First-principles data

Within WC, a neutral Ga vacancy (4-fold site) in Sr3Zn8Ga3 (C2/m) (28-atom cell, from the pure elements) (remark: doubtful: it includes the strain energy of another functional's geometry) is found to have an E_f of 1.93 eV.
Within r²SCAN, a neutral missing Sc atom (next to 3 S) in PS₃Sc₈Te₃ (R3̄m, no. 166) (30-atom simulation cell, with respect to the elemental phases) is found to have an E_f of 1.11 eV.
A neutral Ni-on-Ge antisite in GeMn₂Ni₅ (Pbam, no. 55) (32-atom simulation cell, with respect to the elemental phases) was studied in BEEF-vdW (remark: doubtful: it includes the strain energy of another functional's geometry), where its E_f equals 0.12 eV.
A neutral missing Pd atom (site 5 of 5) in Pd₁₄ScZn (P4/mmm, no. 123) (32-atom simulation cell, with respect to the elemental phases) was studied in r²SCAN, where its E_f equals 1.31 eV.
Within r²SCAN, a neutral missing Sr atom (site 1 of 2) in I₆InSr₂Tl (R3, no. 146) (30-atom simulation cell, with respect to the elemental phases) is found to have an E_f of 4.91 eV.
A neutral Pt vacancy in IrPt (P4/nmm) (32-atom cell, Pt-rich) was studied in GGA-PBEsol, where its E_f equals 1.39 eV.
A neutral Te vacancy (next to 1 Mg and 3 Zn) in MgZn4S3Te2 (Cm) (30-atom cell, from the pure elements) was studied in LDA (remark: doubtful: it includes the strain energy of another functional's geometry), where its E_f equals 3.02 eV.
A neutral missing Ag atom (next to 6 Ag and 6 Cu) in Ag₅Cu₄ (P31m, no. 157) (27-atom simulation cell, Ag-rich chemical potentials) was studied in SevenNet-0 (machine-learned potential), where its E_f equals 0.71 eV.
Within PET-OMAD-S (machine-learned potential), a neutral Ag interstitial in AgPbSeF (P4/nmm) (32-atom cell, from the pure elements) is found to have an E_f of 1.58 eV.
Within vdW-DF3-opt1, a neutral H interstitial defect in Hf₄Se₅Te₃ (Pm, no. 6) (24-atom simulation cell, with respect to the elemental phases) (remark: doubtful: it includes the strain energy of another functional's geometry) is found to have an E_f of 0.76 eV.
A neutral missing Se atom (3-fold site) in Cr₄GeSe₈ (F4̄3m, no. 216) (26-atom simulation cell, with respect to the elemental phases) was studied in r²SCAN+rVV10 (remark: doubtful: it includes the strain energy of another functional's geometry), where its E_f equals 2.18 eV.
Within PET-OMat-S (machine-learned potential), a neutral missing N atom in CNTi₆ (P3̄1c, no. 163) (48-atom simulation cell, with respect to the elemental phases) is found to have an E_f of 4.33 eV.